Simulation summary

## low-density amorphous InGaZnO₄ (5.53 g/cm³), O atom (bonded to 1 Ga and 2 Zn at 1.77 to 1.99 Å), undefected host, quenched structure no. 3
r2SCAN results
remark: such values missed their lab check; a learned potential made the glass; the sign means little, as η is near 1
quadrupole coupling C_Q of ¹⁷O: -4.83 MHz
field-gradient asymmetry η: 0.99

## polar orthorhombic (Pca21) HfO2 with Sc on 12.5% of the cation sites and compensating vacancies on 3.12% of the O sites, (111) film at -2% biaxial strain, one quasi-random Hf28Sc4O62 cell
HSE06 on r2SCAN+rVV10 geometries results
remark: not checked against measurements
theoretical band gap (counting any defect levels): 5.53 eV